silver antimony sulfide in Pnma by r2SCAN shifted to the HSE06 gap -> theoretical onset above band gap 0.16 eV, onset of direct absorption at 10 per μm 2.63 eV, direct absorption at 589 nm 0.70 per μm, efficiency of an ideal solar cell 0.5 μm thick by direct absorption 19.4 %
BaCuBS3 in C2/m by r2SCAN shifted to the HSE06 gap -> theoretical onset above band gap 0.04 eV, onset of direct absorption at 10 per μm 2.42 eV, direct absorption at 589 nm 0.00 per μm, efficiency of an ideal solar cell 0.5 μm thick by direct absorption 19.6 %
K4Pb9 in P21/m by r2SCAN shifted to the HSE06 gap -> theoretical onset above band gap 0.15 eV, onset of direct absorption at 10 per μm 1.06 eV, direct absorption at 589 nm 57 per μm, efficiency of an ideal solar cell 0.5 μm thick by direct absorption 13.2 %
K2SrHgF8 in P2/m by r2SCAN shifted to the HSE06 gap -> theoretical onset above band gap 0.14 eV, onset of direct absorption at 10 per μm 1.71 eV, efficiency of an ideal solar cell 0.5 μm thick by direct absorption 27.0 %